First-principles data

| Compound | Space group | System | Theory | Remark | Highest phonon wavenumber at q = 0 (without LO–TO splitting) [cm-1] |
|---|---|---|---|---|---|
| InB3N4 | Pm, #6 | - | PET-MAD-S 1.6 (machine-learned potential) | without LO-TO splitting | 1275 |
| Mg2CaBN3 | P63/mmc | -1% biaxial strain in the (0001) plane | MACE-MPA-0 (machine-learned potential) | without LO-TO splitting | 1780 |
| CuGaW2O6 | R3, #146 | - | DFT-r2SCAN | without LO-TO splitting | 670 |
| CdHgZn2Se4 | R3m, #160 | - | Stillinger-Weber (force field) | without LO-TO splitting | 321 |
| KMgBi | P4/nmm, #129 | at a pressure of 2 GPa | DFT (LDA) | without LO-TO splitting | 269 |
| Pb3Ge2S2Se3 | R3m, #160 | - | DFT-PBEsol | without LO-TO splitting | 231 |
| Ga2Al5P4Sb3 | R3m, #160 | - | DFT-r2SCAN | without LO-TO splitting | 449 |
| Ca4Cu3AuGa2 | Cm, #8 | - | DFT-PBEsol | without LO-TO splitting | 214 |
| CaPbF6 | R-3, #148 | - | DFT-PBEsol | doubtful: it relaxed to a cell whose proportions differ from the given one's by over 8%; without LO-TO splitting | 546 |
| cubic ZnO2 | - | -4.5% equibiaxial strain in (001), other strain components zero | DFT-PBEsol | without LO-TO splitting | 920 |
| VRuCo2 | P4/mmm, #123 | - | DFT-PBEsol | without LO-TO splitting | 247 |
| InAl2N3 | Imm2, #44 | - | DFT-r2SCAN | without LO-TO splitting | 730 |
| Ti2N | R-3m, #166 | - | BLYP | without LO-TO splitting | 571 |
| Mg2NiAg3 | R-3m, #166 | in the Mg2NiCu3 lattice | DFT-HSE06 | without LO-TO splitting | 436 |
| CsRb3AuICl2 | Pm, #6 | - | DFT-r2SCAN | without LO-TO splitting | 126 |
| Ti4Se5 | I4/m, #87 | - | MACE-MPA-0 (machine-learned potential) | without LO-TO splitting | 190 |